* Cs$_4$KCuO$_2$Se (P4/mmm): r²SCAN lattice parameter a 5.959 Å, c-axis lattice parameter 8.778 Å, ρ 3.970 g cm⁻³, mean nearest-neighbor separation 2.635 Å